beta-Ga₂O₃, (Mg_Ga + In_Ga) complex, S = 1/2 center of charge 0 and roughly C1 symmetry, on one Ga site coordinated by 6 O at 2.00 Å on average and another by 6 O at 2.00 Å on average by PBEsol on HSE06 geometries → total gallium spin population -0.01 electrons, total indium spin population 0.00 electrons, total magnesium spin population 0.00 electrons, total oxygen spin population 1.02 electrons
GaN, (Liᵢ + Li_Ga) complex, defect charge +1, total spin 1, approximate point group Cs by r²SCAN on HSE06 geometries → total gallium spin population -0.05 electrons, total lithium spin population 0.06 electrons, total nitrogen spin population 2.00 electrons
GaP, (V_Ga + Si_Ga) complex, net charge +1, electron spin 3/2, roughly Cs local symmetry by r²SCAN on HSE06 geometries (remark: the ground state is unsure) → total gallium spin population 0.20 electrons, total phosphorus spin population 2.79 electrons, total silicon spin population 0.02 electrons